Computed values

Cu8Sb (I4/mmm)
functional: PBEsol
elastic stiffness coefficient c33: 186.4 GPa
elastic stiffness coefficient c44: 64.60 GPa
Poisson's ratio (Hill): 0.370
longitudinal sound velocity v_l (polycrystalline): 4.679 km/s
shear sound speed (polycrystalline): 2.127 km/s
Debye temperature derived from elastic moduli: 307.5 K

Ti6NO (P-31c)
functional: PBEsol
elastic stiffness coefficient c33: 334.3 GPa
elastic stiffness coefficient c44: 93.48 GPa
Poisson's ratio (Hill): 0.257
longitudinal sound velocity v_l (polycrystalline): 7.626 km/s
shear sound speed (polycrystalline): 4.359 km/s
Debye temperature derived from elastic moduli: 608.8 K

CaAu4Ag2 (I4/mmm)
functional: PBEsol
elastic stiffness coefficient c33: 190.2 GPa
elastic stiffness coefficient c44: 16.33 GPa
Poisson's ratio (Hill): 0.389
longitudinal sound velocity v_l (polycrystalline): 3.368 km/s
shear sound speed (polycrystalline): 1.433 km/s
Debye temperature derived from elastic moduli: 180.9 K

K3InF4 (R3m)
functional: PBEsol
elastic stiffness coefficient c33: 42.70 GPa
elastic stiffness coefficient c44: 12.39 GPa
highest zone-center phonon frequency of the computed cell: 248.7 1/cm
Poisson's ratio (Hill): 0.322
longitudinal sound velocity v_l (polycrystalline): 3.598 km/s
shear sound speed (polycrystalline): 1.845 km/s

TaWMo3 (I4mm)
functional: PBEsol
elastic stiffness coefficient c33: 485.4 GPa
elastic stiffness coefficient c44: 113.3 GPa
Poisson's ratio (Hill): 0.296

Ni3Ge2 (R-3m)
functional: PBEsol
elastic stiffness coefficient c33: 260.4 GPa
elastic stiffness coefficient c44: 65.12 GPa
Poisson's ratio (Hill): 0.304
longitudinal sound velocity v_l (polycrystalline): 5.633 km/s
shear sound speed (polycrystalline): 2.989 km/s
Debye temperature derived from elastic moduli: 424.8 K

SiSbSe3 (R-3)
functional: rVV10
elastic stiffness coefficient c33: 33.53 GPa
elastic stiffness coefficient c44: 10.05 GPa
Poisson's ratio (Hill): 0.292

LaPt2Ga (P6_3/mmc)
functional: PBEsol
elastic stiffness coefficient c33: 129.0 GPa
elastic stiffness coefficient c44: 35.23 GPa
Poisson's ratio (Hill): 0.345
longitudinal sound velocity v_l (polycrystalline): 3.645 km/s
shear sound speed (polycrystalline): 1.771 km/s
Debye temperature derived from elastic moduli: 217.9 K

HfNbCS (P-6m2)
functional: PBEsol
elastic stiffness coefficient c33: 356.6 GPa
elastic stiffness coefficient c44: 156.6 GPa
Poisson's ratio (Hill): 0.239
longitudinal sound velocity v_l (polycrystalline): 6.318 km/s
shear sound speed (polycrystalline): 3.702 km/s
Debye temperature derived from elastic moduli: 508.5 K

RaBe2P2 (I4/mmm)
functional: PBEsol
elastic stiffness coefficient c33: 121.3 GPa
elastic stiffness coefficient c44: 54.81 GPa
Poisson's ratio (Hill): 0.199
longitudinal sound velocity v_l (polycrystalline): 5.042 km/s
shear sound speed (polycrystalline): 3.092 km/s
Debye temperature derived from elastic moduli: 386.4 K

Ag3Cu2 (R-3m)
functional: PBEsol
elastic stiffness coefficient c33: 206.9 GPa
elastic stiffness coefficient c44: 35.77 GPa
Poisson's ratio (Hill): 0.373
longitudinal sound velocity v_l (polycrystalline): 4.210 km/s
shear sound speed (polycrystalline): 1.893 km/s
Debye temperature derived from elastic moduli: 259.4 K

PtPd2Te6 (R-3)
functional: PBEsol
elastic stiffness coefficient c33: 77.64 GPa
elastic stiffness coefficient c44: 34.33 GPa
Poisson's ratio (Hill): 0.286
longitudinal sound velocity v_l (polycrystalline): 3.522 km/s
shear sound speed (polycrystalline): 1.927 km/s
Debye temperature derived from elastic moduli: 221.6 K

LaY2AlO6 (R3)
functional: PBEsol
elastic stiffness coefficient c33: 231.7 GPa
elastic stiffness coefficient c44: 53.45 GPa
highest zone-center phonon frequency of the computed cell: 669.2 1/cm
Poisson's ratio (Hill): 0.303
longitudinal sound velocity v_l (polycrystalline): 6.449 km/s
shear sound speed (polycrystalline): 3.429 km/s

Ba2Cu3BiO6 (P4/mmm)
functional: PBEsol
elastic stiffness coefficient c33: 118.5 GPa
elastic stiffness coefficient c44: 24.30 GPa
Poisson's ratio (Hill): 0.320
longitudinal sound velocity v_l (polycrystalline): 4.536 km/s
shear sound speed (polycrystalline): 2.333 km/s
Debye temperature derived from elastic moduli: 316.5 K

AgO (P4_2/mmc)
functional: PBEsol
elastic stiffness coefficient c33: 224.2 GPa
elastic stiffness coefficient c44: 5.32 GPa
Poisson's ratio (Hill): 0.458

RuNi2Cu2 (R-3m)
functional: PBEsol
elastic stiffness coefficient c33: 372.4 GPa
elastic stiffness coefficient c44: 81.37 GPa
Poisson's ratio (Hill): 0.307
longitudinal sound velocity v_l (polycrystalline): 5.899 km/s
shear sound speed (polycrystalline): 3.113 km/s
Debye temperature derived from elastic moduli: 459.3 K

ordered Ba0.75Sr0.25Si2 (P-3m1)
functional: r2SCAN
elastic stiffness coefficient c33: 84.81 GPa
elastic stiffness coefficient c44: 49.99 GPa
mixing energy relative to BaSi2 and SrSi2 in the P-3m1 structure: 4.040 meV/atom
Poisson's ratio (Hill): 0.206
longitudinal sound velocity v_l (polycrystalline): 5.301 km/s
shear sound speed (polycrystalline): 3.227 km/s

Sr2RhAuN (P4/mmm)
functional: HSE06
elastic stiffness coefficient c33: 300.9 GPa
elastic stiffness coefficient c44: 24.72 GPa
Poisson's ratio (Hill): 0.278
longitudinal sound velocity v_l (polycrystalline): 4.063 km/s
shear sound speed (polycrystalline): 2.254 km/s
Debye temperature derived from elastic moduli: 266.7 K

Hf2WCr3 (R-3m)
functional: PBEsol
elastic stiffness coefficient c33: 336.9 GPa
elastic stiffness coefficient c44: 78.09 GPa
Poisson's ratio (Hill): 0.333

LaSc2NO2 (P-3m1)
functional: PBEsol
elastic stiffness coefficient c33: 317.2 GPa
elastic stiffness coefficient c44: 130.4 GPa
Poisson's ratio (Hill): 0.210
longitudinal sound velocity v_l (polycrystalline): 7.554 km/s
shear sound speed (polycrystalline): 4.575 km/s
Debye temperature derived from elastic moduli: 647.8 K

AlB2-type TaB2 (P6/mmm)
functional: r2SCAN
elastic stiffness coefficient c33: 455.8 GPa
elastic stiffness coefficient c44: 224.2 GPa
Poisson's ratio (Hill): 0.228
longitudinal sound velocity v_l (polycrystalline): 6.966 km/s
shear sound speed (polycrystalline): 4.134 km/s
Debye temperature derived from elastic moduli: 651.7 K
experimental value: Debye temperature = 452 K (calorimetric, low temperature, acoustic modes only convention, low-temperature heat capacity)

TiNb2As (I-4)
functional: PBEsol
elastic stiffness coefficient c33: 315.9 GPa
elastic stiffness coefficient c44: 68.91 GPa
Poisson's ratio (Hill): 0.341
longitudinal sound velocity v_l (polycrystalline): 5.859 km/s
shear sound speed (polycrystalline): 2.878 km/s
Debye temperature derived from elastic moduli: 377.3 K

NbIr2Cu (I4/mmm)
functional: r2SCAN
elastic stiffness coefficient c33: 367.4 GPa
elastic stiffness coefficient c44: 142.9 GPa
Poisson's ratio (Hill): 0.323

Sr4SnP (P4/mmm)
functional: PBEsol
elastic stiffness coefficient c33: 69.72 GPa
elastic stiffness coefficient c44: 11.66 GPa
Poisson's ratio (Hill): 0.270
longitudinal sound velocity v_l (polycrystalline): 3.762 km/s
shear sound speed (polycrystalline): 2.111 km/s
Debye temperature derived from elastic moduli: 212.2 K

V2WRh (P4/mmm)
functional: PBEsol
elastic stiffness coefficient c33: 397.1 GPa
elastic stiffness coefficient c44: 96.74 GPa
Poisson's ratio (Hill): 0.336
longitudinal sound velocity v_l (polycrystalline): 5.689 km/s
shear sound speed (polycrystalline): 2.828 km/s
Debye temperature derived from elastic moduli: 394.1 K

NbIr2Rh (P4/mmm)
functional: optB88-vdW
elastic stiffness coefficient c33: 469.6 GPa
elastic stiffness coefficient c44: 217.4 GPa
Poisson's ratio (Hill): 0.246

MgHgPbSiP4 (I-4)
functional: LDA
elastic stiffness coefficient c33: 102.0 GPa
elastic stiffness coefficient c44: 37.24 GPa
highest zone-center phonon frequency of the computed cell: 470.6 1/cm
Poisson's ratio (Hill): 0.321
longitudinal sound velocity v_l (polycrystalline): 4.599 km/s
shear sound speed (polycrystalline): 2.364 km/s

HfTaGaC (P-3m1)
functional: PBEsol
elastic stiffness coefficient c33: 293.8 GPa
elastic stiffness coefficient c44: 130.5 GPa
Poisson's ratio (Hill): 0.223
longitudinal sound velocity v_l (polycrystalline): 5.227 km/s
shear sound speed (polycrystalline): 3.122 km/s
Debye temperature derived from elastic moduli: 418.1 K

InAl3P2Sb2 (P3m1)
functional: PBEsol
elastic stiffness coefficient c33: 129.1 GPa
elastic stiffness coefficient c44: 25.33 GPa
Poisson's ratio (Hill): 0.283
empirically estimated Vickers hardness: 4.774 GPa
longitudinal sound velocity v_l (polycrystalline): 5.096 km/s
shear sound speed (polycrystalline): 2.803 km/s

Mg4Sc3Ag (P4/mmm)
functional: PBEsol
elastic stiffness coefficient c33: 61.42 GPa
elastic stiffness coefficient c44: 51.63 GPa
Poisson's ratio (Hill): 0.285
longitudinal sound velocity v_l (polycrystalline): 5.250 km/s
shear sound speed (polycrystalline): 2.880 km/s
Debye temperature derived from elastic moduli: 344.7 K

Nb3Ru4Al (P4/mmm)
functional: PBEsol
elastic stiffness coefficient c33: 319.6 GPa
elastic stiffness coefficient c44: 82.68 GPa
Poisson's ratio (Hill): 0.339
longitudinal sound velocity v_l (polycrystalline): 6.021 km/s
shear sound speed (polycrystalline): 2.971 km/s
Debye temperature derived from elastic moduli: 403.1 K

Ta3Au2 (I4/mmm)
functional: PBEsol
elastic stiffness coefficient c33: 314.0 GPa
elastic stiffness coefficient c44: 94.32 GPa
Poisson's ratio (Hill): 0.340
longitudinal sound velocity v_l (polycrystalline): 4.208 km/s
shear sound speed (polycrystalline): 2.074 km/s
Debye temperature derived from elastic moduli: 268.4 K